First-principles data

TlBa2SbO6 (C2/m) | hybrid DFT (HSE06) | theoretical band gap E$_{g}$ 1.49 eV
rocksalt AgI | r2SCAN+D4 | theoretical band gap E$_{g}$ 1.14 eV; vs observed: AgI (wurtzite, P63mc): band gap 2.8 eV (300 K)